Calculations on Li2ZnSiS2Te2 (C2) with DFT-HSE06 yield a mean distance between the lithium site and the 4 closest atoms of 2.573 Å.

With DFT-HSE06, we obtain for Li3TaSe3S (Cm) a mean distance between the lithium site and the 4 closest atoms of 2.563 Å.

With DFT-r2SCAN, we obtain for ordered LiAlS0.5Se1.5 (C2) a mean distance between the lithium site and the 4 closest atoms of 2.530 Å.

Calculations on MgLi2SiSSe3 (Cm) with DFT-r2SCAN yield a mean distance between the lithium site and the 4 closest atoms of 2.494 Å.